Calculated properties

1. bare ruthenium(0001), reaction [C4H10O3P]H* + HfCl4 → [C4H10O3P]HfCl3* + HCl at a full inhibitor layer of butylphosphonic acid (bound by BuPO3H2 → PC4H10O3* + ½ H2; 5.7 per nm²), less one molecule per cell,, 1.57 nm² cell: r2SCAN+rVV10 (remark: the reference layer relaxed to a lower form) reacting H-Cl distance at the transition state 2.00 Å, reacting Hf-O distance at the transition state 2.69 Å, reacting O-H distance at the transition state 0.99 Å, reacting Hf-Cl distance at the transition state 2.51 Å
2. amorphous TiO2 with 4.1 OH per nm², reaction O-H* + MoCl5 → O-MoCl4* + HCl at a full inhibitor layer of acetylacetone (enol) (bound by Hacac + OH* → C5H7O2* + H2O; 2.0 per nm²), less one molecule per cell,, 1.46 nm² cell: r2SCAN+rVV10 (remark: one patch of a glass that a learned potential made) reacting H-Cl distance at the transition state 1.33 Å, reacting Mo-O distance at the transition state 1.74 Å, smallest of 3 reacting O–H interatomic distances at the saddle point 0.98 Å, d(O–H)_TS, longest of 3 reacting pairs 2.68 Å, reacting Mo-Cl distance at the transition state 3.29 Å